When a neutral Ti vacancy in TiO2-II in Pbcn (24-atom cell) is calculated with vdW-DF-cx, the net spin moment of the cell is 4 μB and the largest spin moment on one atom is 0.627 μB.

We ran DFT (PBE) on the (1 0 0) surface of Al6P3Sb2As in C2, monoclinic (t_film = 6.1 Å) and found that its ionization energy is 5.34 eV.

We ran MACE-MPA-0 (machine-learned potential) on Mg3ZnS3Te in Amm2, orthorhombic and found that its shear modulus (Hill average) is 15.50 GPa, its Young's modulus (Hill average) is 42.09 GPa, its highest zone-centre vibration of the computed cell is 309.0 cm⁻¹, its energy of mixing from Zn4S3Te and Mg4S3Te in the Amm2 structure is -27.09 meV/atom, its Poisson's ratio (Hill average) is 0.358 and its longitudinal speed of sound in a polycrystal is 4.822 km/s.

We ran PET-MAD-S 1.6 (machine-learned potential) on HfZrCN in P3m1 and found that its shear modulus (Hill average) is 141.2 GPa, its Young's modulus (Hill average) is 349.5 GPa, its elastic constant C11 is 440.4 GPa, its elastic constant C12 is 114.8 GPa, its elastic constant C13 is 96.07 GPa and its elastic constant C33 is 502.7 GPa.

When GaBAl6N8 in Pm, monoclinic is calculated with optB88-vdW (remark: doubtful: it includes the strain energy of another functional's geometry), the formation energy is -1.40 eV/atom.

When a nanosheet of Sb4S3Se3 in Pmc2_1, orthorhombic (1-layer-thick film) is calculated with rev-vdW-DF2 (remark: doubtful), the ionization energy is 5.68 eV.

We ran GFN1-xTB (tight binding) on TaW3S8 in P-6m2, hexagonal and found that its bulk modulus is 62 GPa.

When BaTiO3 (Pm-3m) is measured, a = 4.01 Å (cubic perovskite, just above 120 C) and the density is 6.02 g/cm³ (cubic). We ran DFT (LDA) on cubic barium metatitanate in Pm-3m, cubic and found that its lattice constant a is 3.945 Å, its density is 6.305 g/cm³, its mean distance to the nearest neighbour is 2.136 Å and its mean distance from Ba to its 12 nearest neighbours is 2.790 Å.

Experiment gives ZnO (F-43m) a band gap of 3.27 eV (zinc blende). When zinc monoxide in F-43m, cubic is calculated with PBE0, the calculated band gap is 3.01 eV.

When Fe2CoPt2Ni3 in C2/m, monoclinic is calculated with r²SCAN+rVV10 (remark: doubtful: it includes the strain energy of another functional's geometry), the formation energy is -0.18 eV/atom.

When the (100) surface of TaAs in I41md (6.9 Å film) is calculated with PET-OMAD-S (machine-learned potential), the surface energy is 2.35 J/m2.

When a neutral Sn interstitial in SnSi3C4 in P-43m (32-atom cell) is calculated with DFT (PBE) (remark: doubtful: the moment doesn't fit the electron count, so bands are partly filled on this k-mesh), the net spin moment of the cell is 0.507 μB and the largest spin moment on one atom is 0.049 μB.